Calculated properties

1. BaRhPdSn2 [I-4m2]: r²SCAN imaginary dielectric function ε_2 (interband only) at 3 eV 7.7, imaginary dielectric function ε_2 (interband only) at 5 eV 6.2
2. monoclinic Sr6Cu2Sn7 [C2/m, #12]: r²SCAN C44 35.0 GPa, C55 31.0 GPa, C66 25.6 GPa, C15 2.0 GPa, C25 -2.6 GPa, C35 0.3 GPa
3. monoclinic C12H8N4S [C2/c, #15]: r2SCAN+rVV10 c-axis electron effective mass 2.9 m₀, electron effective mass along b 22 m₀
4. monoclinic Hf4GeAs7 [Pm, #6]: r²SCAN bulk resistivity times mean free path along the axis where the product is largest 210 ×10⁻¹⁶ Ω m²
5. rhombohedral BaCa2Pt7B2 [R-3m, #166]: r²SCAN lightness in the CIE L*a*b* color space 79, redness (a*) 1, colour coordinate b* 7, chroma (C*_ab) 7
6. rhombohedral Rh4AlSi3 [R3, #146]: r²SCAN C15 -6.6 GPa
7. NaDyNiWO6 [P21]: r2SCAN+U electron effective mass along b 4.1 m₀, electron mass 20° off the [101] direction 42 m₀
8. monoclinic Ag2Ni2RhO6 [C2/m, #12]: r2SCAN+U plasma frequency 1.48 eV, root-mean-square Fermi velocity 1.80 ×10⁵ m/s, ρ_0λ product 44.7 ×10⁻¹⁶ Ω m², lowest Drude plasma frequency 1.21 eV, largest principal plasma frequency 1.70 eV, product of bulk resistivity and mean free path (ρ_0λ) along the optimal axis 35.4 ×10⁻¹⁶ Ω m²
9. monoclinic Cu3SiSeS3 [Cm, #8]: r²SCAN C_abs/V of a small sphere in water (400–700 nm) 2.1 μm²/μm³, C_abs/V of a small sphere in water (700–1350 nm) 17 μm²/μm³
10. monoclinic AgAs2O6 [C2/m, #12]: r²SCAN electron mass 18° off the [10−1] direction 0.97 m₀, electron effective mass along b 1.3 m₀, electron mass 19° off the [101] direction 2.5 m₀
11. cubic AlTi4S8 [F-43m, #216]: r²SCAN magnetic moment per atom 0.0 μ_B/atom
12. cubic AuZnAl [F-43m, #216]: r²SCAN R(450 nm) 58 %, R(550 nm) 88 %, R(633 nm) 90 %, R(650 nm) 91 %